DFT results

Within one-shot HSE06 on r2SCAN+rVV10 orbitals and geometries, a free-standing (-111) film of 6 cation layers cut from monoclinic (P21/c) Hf0.5Zr0.5O2 (Hf and Zr in alternate planes, with 2 H2O taken up on each face per 44 Å² cell) (remark: not checked against measurements) is found to have a relative energy (references: bulk monoclinic P21/c and free H2O, 0 K) of 50.5 meV per cation.

Within LDA on r2SCAN+rVV10 geometries, an isolated slab with 8 metal-atom layers built from bulk P21/c ZrO2 in the (101) orientation (with 2 H2O taken up on each face per 42 Å² cell) (remark: not checked against measurements) is found to have a relative energy (references: bulk monoclinic P21/c and free H2O, 0 K) of 72.8 meV per cation.

a slab model of the orthorhombic Pbcn HfO2 (010) surface (free-standing, 6 cation layers) (indexed on a 4.9 × 5.7 × 5.2 Å cell, with 1 H2O taken up on each face per 25 Å² cell) was studied in LDA on r2SCAN+rVV10 geometries (remark: not checked against measurements; it may have no barrier to the lower form; only metastable), where its relative energy (references: bulk monoclinic P21/c and free H2O, 0 K) equals 313.6 meV per cation.